{"formula": "Ti2Pt3Se10", "sg": "P-3m1, #164", "case": "(11-20) in-plane biaxial strain of -0.5%", "xc": "PBE+D3(BJ)", "remark": "doubtful", "density of states within about 0.4 eV of the Fermi level [states/eV per atom]": 0.306}
{"formula": "PtNiSi2", "sg": "Pmn21, #31", "case": "(100) in-plane biaxial strain of +1.6%", "xc": "MACE-MPA-0 (machine-learned potential)", "volume [Å³ per atom]": 13.9}
{"formula": "PbFe2ZrO6", "sg": "R3, #146", "case": "-1% uniaxial strain parallel to [0001]", "xc": "DFT (PBE)", "largest spin moment on one atom [μB]": 3.734, "energy relative to the unstrained cell [meV/atom]": 0.587, "uniaxial stress, positive in tension [GPa]": -1.291}
{"formula": "Hf2SnSiO8", "sg": "I-4m2", "case": "-4.5% biaxial strain in the (110) plane", "xc": "PET-OMAD-S (machine-learned potential)", "energy relative to the unstrained cell [meV/atom]": 47.08, "mean in-plane stress, positive in tension [GPa]": -14.64}
{"formula": "ZrWO5", "sg": "Pmm2, #25", "case": "at 10 gigapascals", "xc": "HSE06@PBE", "theoretical smallest direct gap [eV]": 2.643}
{"formula": "In2PAs", "sg": "P-4m2, #115", "xc": "r2SCAN meta-GGA", "lowest optical phonon at the zone centre (negative if imaginary) [cm⁻¹]": 50.26}
{"formula": "Co4AgCu3", "sg": "I4/mmm", "case": "+2.4% uniaxial strain along [001]", "xc": "DFT (PBE)", "lattice constant a [Å]": 3.526, "lattice constant c [Å]": 15.85, "density [g/cm³]": 9.008, "mean distance to the nearest neighbour [Å]": 2.493, "shortest distance from Cu to its first shell of neighbours [Å]": 2.493, "longest distance from Cu to its first shell of neighbours [Å]": 2.720}
{"formula": "CsW2O6", "sg": "Fd-3m", "xc": "DFT-LDA", "remark": "doubtful: the average over energy may be far from the value at the Fermi level itself, and can even change the other way", "density of states within about 0.4 eV of the Fermi level [states/eV per atom]": 0.503}